* β-Si₃N₄ (0001) with surface densities of 6.0 nm⁻² for NH₂ and 6.0 nm⁻² for NH, N atom (in C4H12NSi; bonded to 2 C and Si; accepting an H bond from N) of the adsorbed product of the step N-H* + SiMe2(NMe2)2 → N-SiMe2(NMe2)* + HNMe2, adsorption density 0.67 nm⁻²: HSE06 ΔSCF on r2SCAN+rVV10 geometries (remark: not checked against measurements; the product may have lower forms) N 1s core-level binding energy minus that of N bonded to 2 C and one Si in SiMe2(NMe2)2(g) -0.96 eV
* low-cristobalite SiO₂ (101) facet terminated by single silanols at 4.9/nm², N atom (in C10H24N3W; bonded to C and W; one of 2 alike) of the adsorbed product of the step O-H* + W(NtBu)2(NMe2)2 → O-W(NtBu)2(NMe2)* + HNMe2, adsorption density 0.61 nm⁻²: r2SCAN ΔSCF on r2SCAN+rVV10 geometries (remark: not checked against measurements; the product may have lower forms) core-level N 1s binding-energy shift (relative to N bonded to C and W in gaseous W(NtBu)2(NMe2)2) 0.60 eV, initial-state part of the N 1s shift (relative to N bonded to C and W in gaseous W(NtBu)2(NMe2)2) 1.06 eV, final-state (screening) part of the N 1s shift (relative to N bonded to C and W in gaseous W(NtBu)2(NMe2)2) -0.46 eV
* monoclinic HfO2 in P21/c, N on O's site next to Sn on Hf's site, charge -1, on the O site with 4 Hf at 2.14 to 2.25 Å, atom: N with 1 Sn at 2.06 Å, 3 Hf at 2.15 to 2.21 Å and 1 O at 2.57 Å, part of the defect: HSE06 ΔSCF on r2SCAN geometries (remark: such values missed their lab check) N 1s binding energy minus that of nitrogen substituting for oxygen in charge state -1 0.38 eV
* a-Al₂O₃ with OH coverage of 7.2 nm⁻², N atom (in C8H25MoN4; bonded to 2 C and Mo; accepting an H bond from O) of reacted Mo(NMe2)4 (turned into C8H25MoN4 (with H from the slab, on O)), adsorption density 0.90 nm⁻²: HSE06 ΔSCF on r2SCAN+rVV10 geometries (remark: not checked against measurements; one small patch, and a learned potential made the glass; the surface is metastable, as it has a lower form; other products may be lower) core-level N 1s binding-energy shift (relative to N bonded to 2 C and Mo in gaseous Mo(NMe2)4) 0.42 eV
* bare Ru(0001), N atom (bonded to N and C, and to 2 Ru of the surface) of intact adsorbed benzotriazole, coverage 0.99 per nm²: PBEsol ΔSCF on r2SCAN+rVV10 geometries (remark: not checked against measurements) core-level N 1s binding-energy shift (relative to N bonded to N and C in gaseous benzotriazole, after adding the adsorbate-free surface's work function) -1.02 eV
* hydroxylated monoclinic ZrO₂(1̄11) surface (4.5 bridging OH/nm²), N atom (in C2H7NOZr; bonded to 2 C and Zr, and to Zr of the surface) of the adsorbed product of the step (O)2Zr(NMe2)2* + H2O → (O)2Zr(NMe2)(OH)* + HNMe2 (earlier: Zr(NMe2)4 binds at O-H and loses NMe2 as HNMe2, then the grafted group loses NMe2 as HNMe2 to another O-H), adsorption density 0.75 nm⁻²: r2SCAN ΔSCF on r2SCAN+rVV10 geometries (remark: not checked against measurements; the product may have lower forms) nitrogen 1s binding energy minus that of nitrogen bonded to 2 carbon atoms and one zirconium atom in gaseous Zr(NMe2)4 -0.67 eV, ΔEB(N 1s), initial-state part (vs. N bound to 2 C and Zr in gas-phase Zr(NMe2)4) 0.34 eV, final-state (screening) part of the N 1s shift (relative to N bonded to 2 C and Zr in gaseous Zr(NMe2)4) -1.01 eV
* aluminum nitride (AlN), Tc replacing Al, charge 0, atom: N with 3 Al at 1.87 to 1.88 Å and 1 Tc at 1.99 Å, 2.0 Å from the defect: HSE06 ΔSCF on r2SCAN geometries (remark: such values missed their lab check) N 1s binding energy shift with respect to the pristine bulk -0.05 eV